Calculated properties

PBEsol run on P42/nmc tetragonal ZrO2, Li on 6.25% of cation sites, compensating O vacancies on 4.69% of O sites, stress-free, one quasi-random Zr30Li2O61 cell (remark: not checked against measurements; the tetragonal cell is distorted, and is tetragonal only on average) finished: mean optical permittivity = 5.31
HSE06 run on vacancy-compensated Zn-doped HfO2 (monoclinic, P21/c) with 9.38% Zn on cation sites and 4.69% vacancies on O sites, stress-free, one quasi-random Hf29Zn3O61 cell (remark: not checked against measurements) finished: mean optical permittivity = 4.16
r2SCAN+rVV10 run on polar orthorhombic (Pca21) Hf0.5Zr0.5O2 with Ca on 6.25% of the cation sites and compensating vacancies on 3.12% of the O sites, stress-free, one quasi-random Hf15Zr15Ca2O62 cell (remark: not checked against measurements) finished: mean optical permittivity = 4.76
LDA run on tetragonal (P42/nmc) HfO2 with Sc on 6.25% of the cation sites and compensating vacancies on 1.56% of the O sites, clamped to the polar phase's (111) plane at -3% biaxial strain, in its own lowest orientation, one quasi-random Hf30Sc2O63 cell (remark: not checked against measurements; the tetragonal cell is distorted, and is tetragonal only on average) finished: mean optical permittivity = 4.99
PBEsol run on polar orthorhombic (Pca21) ZrO2 with Y on 9.38% of the cation sites and V on 9.38% of the cation sites, stress-free, one quasi-random Zr26Y3V3O64 cell (remark: not checked against measurements; the polar phase is strongly distorted; the cell is held, and may deform if free) finished: mean optical permittivity = 5.67
r2SCAN+rVV10 run on polar orthorhombic (Pca21) Hf0.5Zr0.5O2 with Pb on 3.12% of the cation sites and compensating vacancies on 1.56% of the O sites, stress-free, one quasi-random Zr16Hf15PbO63 cell (remark: not checked against measurements) finished: mean optical permittivity = 4.96
HSE06 run on Pca2₁ Hf0.5Zr0.5O2 with 12.5% Sn on the cation sites, stress-free, one quasi-random Hf14Zr14Sn4O64 cell (remark: not checked against measurements) finished: mean optical permittivity = 4.49
r2SCAN+rVV10 run on Ge-doped tetragonal Hf0.5Zr0.5O2 (P42/nmc) with 6.25% of the cation sites substituted, clamped to the polar phase's (111) plane at 0% biaxial strain, in its own lowest orientation, one quasi-random Hf15Zr15Ge2O64 cell (remark: not checked against measurements) finished: mean optical permittivity = 4.86
LDA run on polar orthorhombic (Pca21) Hf0.5Zr0.5O2 with Gd on 6.25% of the cation sites and Ta on 6.25% of the cation sites, stress-free, one quasi-random Hf14Zr14Gd2Ta2O64 cell (remark: not checked against measurements) finished: mean optical permittivity = 5.36
r2SCAN run on P42/nmc tetragonal Hf0.5Zr0.5O2, Ga on 6.25% of cation sites, compensating O vacancies on 1.56% of O sites, clamped to the polar phase's (111) plane at -1% biaxial strain, in its own lowest orientation, one quasi-random Hf15Zr15Ga2O63 cell (remark: not checked against measurements; the tetragonal cell is distorted, and is tetragonal only on average) finished: mean optical permittivity = 4.82
PBEsol run on P21/c HfO2, clamped to the polar phase's (101) plane at 0% biaxial strain, in its own lowest orientation (remark: not checked against measurements; the monoclinic phase is strongly distorted) finished: mean optical permittivity = 4.92
r2SCAN run on Ti-doped tetragonal Hf0.5Zr0.5O2 (P42/nmc) with 9.38% of the cation sites substituted, stress-free, one quasi-random Zr15Hf14Ti3O64 cell (remark: not checked against measurements; the tetragonal cell is distorted, and is tetragonal only on average) finished: mean optical permittivity = 4.96